Calculations on interstitial Ta diffusion in rutile germania (path: the lowest for long-range travel along one line, charge +3) with r2SCAN meta-GGA (remark: a rival form or path lies close; not checked against measurements) yield a ΔVm (> 0 if the migration barrier rises under compression) of -2.9 Å^3, a biaxial strain sensitivity of the activation energy for migration, (001) plane, tension positive of 31 meV/%, a minimum strain derivative of the migration barrier over orientations, uniaxial stress along [100] (tensile strain positive) of -54 meV/% and a largest (most positive) strain coefficient of the migration energy among orientations, under uniaxial tension along [100] of 70 meV/%.
Calculations on La migration by the interstitial mechanism in zinc-blende InP (F-43m) (path: the lowest for long-range travel, charge +3) with GGA-PBEsol (remark: a rival form or path lies close; the same calculation in r2SCAN missed its lab check) yield a ΔVm (> 0 if the migration barrier rises under compression) of -7.2 Å^3, a dE_m/dε for in-plane biaxial strain, (001) plane (ε > 0 in tension, min. over orientations) of -1 meV/%, a strain derivative of the migration barrier for biaxial strain in the (001) plane (tensile positive), maximum over orientations of 40 meV/%, a minimum strain derivative of the migration barrier over orientations, uniaxial stress along [110] (tensile strain positive) of -11 meV/% and a largest (most positive) strain coefficient of the migration energy among orientations, under uniaxial tension along [110] of 31 meV/%.
With r2SCAN meta-GGA, we obtain for interstitial K diffusion in cubic scandia (path: the lowest for long-range travel, charge +1) (remark: a rival form or path lies close; not checked against measurements) a ΔVm (> 0 if the migration barrier rises under compression) of 5.5 Å^3, a dE_m/dε for in-plane biaxial strain, (001) plane (ε > 0 in tension, min. over orientations) of -173 meV/%, a strain derivative of the migration barrier for biaxial strain in the (001) plane (tensile positive), maximum over orientations of 15 meV/%, a minimum strain derivative of the migration barrier over orientations, uniaxial stress along [110] (tensile strain positive) of -93 meV/% and a largest (most positive) strain coefficient of the migration energy among orientations, under uniaxial tension along [110] of 36 meV/%.